DFT results

Calculations on monoclinic N₅Sc₃Y₂ (100) (C2/m) (19.0 Å film) with DFT (PBEsol) yield a mean distance to the nearest neighbour of 2.200 Å, a distance between the film's outermost nuclei of 17.66 Å and a shortest distance between two atoms of 1.989 Å.

With DFT (PBE), we obtain for orthorhombic B₂FeTi (100) (Pmn2₁) (9.1 Å film) (remark: not the ground state) a mean distance to the nearest neighbour of 1.974 Å, a distance between the film's outermost nuclei of 7.643 Å and a shortest distance between two atoms of 1.768 Å.

Calculations on the (100) surface of ThCo2Si2 (I4/mmm) (4.0 Å film) with DFT (PBEsol) yield a mean distance to the nearest neighbour of 2.272 Å, a distance between the film's outermost nuclei of 2.650 Å and a shortest distance between two atoms of 2.230 Å.

With DFT (PBEsol), we obtain for the (101) surface of InTe (I4/mcm) (8.1 Å film) a mean distance to the nearest neighbour of 2.870 Å, a distance between the film's outermost nuclei of 6.213 Å and a shortest distance between two atoms of 2.662 Å.